Formula & System & Theory & Remark & Segregation energy from a substitutional site in bulk NiSi (negative if bound) (most stable site) [eV] \\
\hline
MnP-type NiSi with Ru substituted on Ni sites at the (110) twin boundary & one solute per 0.68 nm² of boundary area & RPBE & not checked against measurements & -0.10 \\